DFT results

Bi1 Cl6 Tl1 (space group #12)
functional: vdW-DF3-opt2
E_hull (compound itself excluded from the hull): 39 meV/atom